the junction between GaAsSb (Sb fraction 0.5) and Al0.875Ga0.125As0.25Sb0.75 (substrate: AlAs0.4375Sb0.5625(001)) was studied in HSE06 with spin–orbit coupling, where its conduction-band edge of Al0.875Ga0.125As0.25Sb0.75 above that of GaAs0.5Sb0.5 equals 0.538 eV, its valence-band edge of GaAs0.5Sb0.5 above that of Al0.875Ga0.125As0.25Sb0.75 equals 0.205 eV, its computed energy gap of GaAs0.5Sb0.5 equals 0.622 eV and its computed energy gap of Al0.875Ga0.125As0.25Sb0.75 equals 1.37 eV.